First-principles data

Task: estimate the PBEsol on HSE06 geometries result for a Ge dangling bond (backed by three Ge) with N in place of the Ge (charge -2; 1.2 Å into the Ge from the interface; nearest its centre are N at 0.0 Å, Ge at 1.9 Å and Ge at 1.9 Å) in a stack of Ge(001)–Al$_{2}$O$_{3}$ interface (remark: atoms' shifts narrowly missed their lab check; one small model of the interface).
Answer: initial-state Ge 2p binding-energy shift caused by the defect (one atom 3.6 Å from the defect's centre) -0.19 eV, initial-state Ge 2p binding-energy shift caused by the defect (one atom 3.8 Å from the defect's centre) -0.24 eV, initial-state Ge 2p binding-energy shift caused by the defect (one atom 3.9 Å from the defect's centre) -0.26 eV, initial-state Ge 2p binding-energy shift caused by the defect (mean over 2 atoms 4.0 Å from the defect's centre) -0.18 eV, initial-state Ge 2p binding-energy shift caused by the defect (one atom 4.1 Å from the defect's centre) -0.28 eV and initial-state O 1s binding-energy shift caused by the defect (one atom 4.1 Å from the defect's centre) -0.21 eV

Task: estimate the PBEsol on HSE06 geometries result for interstitial H (charge -1; 5.0 Å into the Ge from the interface; nearest its centre are H at 0.0 Å, Ge at 1.6 Å and Ge at 2.5 Å) in a stack of Ge(001)–GeO$_{2}$ interface (remark: atoms' shifts narrowly missed their lab check; one small model of the interface).
Answer: initial-state Ge 2p binding-energy shift caused by the defect (mean over 5 atoms 4.6 Å from the defect's centre) -0.16 eV and initial-state Ge 2p binding-energy shift caused by the defect (one atom 4.7 Å from the defect's centre) -0.17 eV